{"compound": "Ag2CuLa3", "space_group": "Cmmm, #65", "method": "r²SCAN", "interband ε2 (0.5 eV)": 59, "interband ε2 (0.75 eV)": 32, "interband ε2 (1 eV)": 23, "interband ε2 (1.25 eV)": 19, "interband ε2 (1.5 eV)": 16, "interband ε2 (2 eV)": 12}